Calculated properties

| Formula | Space group | experiment | Theory | Result |
|---|---|---|---|---|
| Ta2C | Pnnm | Ta2C (hexagonal): band gap 0 eV (metallic, no gap) | LDA+SOC | theoretical energy band gap 0.00 eV |
| NiO<sub>2</sub>F | C222<sub>1</sub> | - | rVV10+U | D(E) averaged from about 0.2 eV below to about 0.2 eV above E<sub>F</sub> 0.528 states/eV per atom |